DFT results

Formula, Space group, Method, Result
MgAgZn2S4, Ama2, r²SCAN+SOC, formation energy from the elements -0.8 eV atom⁻¹
Ba4CuAuSb2, P4/mmm, HSE12s, electron band mass 0.18 m0
Ce2HfO6, P-3m1, DFT (r2SCAN), a 3.767 Å; c lattice constant 9.115 Å; mass per unit volume 8.224 g/cm³; mean nearest-neighbor separation 2.238 Å; shortest O nearest-neighbour distance 2.115 Å; d_max from O to its first coordination shell 2.722 Å
Sc4PSeS2, Cmmm, DFT (r2SCAN), electronic DOS in a window of about ±0.4 eV centered on the Fermi energy 0.450 states/eV per atom; energy relative to the P2/m ordering -10.99 meV/atom